First-principles data

tetragonal SnSrCa₂F₈ [P4mm, #99] by HSE06@PBE => calculated energy gap 4.7 eV
W2V2Se3Te5 [P3m1], spins ferromagnetic by rev-vdW-DF2 => calculated energy gap 0.0 eV
monoclinic Ga₆P₂As₃Sb [Cm, #8], +2.25% shear strain between [100] and [010] by PBE0@PBE (remark: doubtful: a single step from semilocal orbitals may not be sound here) => calculated energy gap 1.5 eV
Cs6ZnSnTe6 [Cm] by PBE0@PBE => calculated energy gap 2.6 eV